First-principles data

monoclinic Pd₃Ca₄ (space group #12)
functional: r²SCAN
closest Ca–Pd contact distance: 2.89 Å

monoclinic InPtBa (space group #12)
functional: r²SCAN
5p-projected electron count per In site in the occupied bands: 2.4
occupied In 5p band centre relative to E_F: -2.06 eV